crystal; system; theory; remark; defect level (+1/-1) above EV of silicon [eV]
regular Si-Si bond with added F near the interface of nitrided SiO2 on Si(001); 1.2 Å on the silicon side of interface no. 1; TASK; "one site in one model; the same calculation in HSE06 missed its lab check"; 0.59